Calculated properties

orthorhombic Er(SeO3)Cl (Pnma) by r²SCAN -> electron effective mass for density of states calculations 12 m_0, conduction band effective density of states N_c at 300 K 1e+21 cm⁻³, CB1–CB2 separation 0.00 eV, m_h 3.7 m_0, valence band DOS mass 7.0 m_0, effective valence band density of states (300 K) 4.7e+20 cm⁻³
triclinic TlAg2MoBr8 (P-1) by r2SCAN+U+rVV10 -> average atomic basin volume of thallium from Bader analysis 20.0 Å³, average atomic basin volume of silver from Bader analysis 19.9 Å³, average atomic basin volume of molybdenum from Bader analysis 15.2 Å³, average atomic basin volume of bromine from Bader analysis 33.2 Å³
tetragonal Co4PtGa5 (P4/mmm) by r²SCAN -> volume 12.3 Å³ per atom
orthorhombic Ag5Zn6 (Immm) by r²SCAN -> volume 16.0 Å³ per atom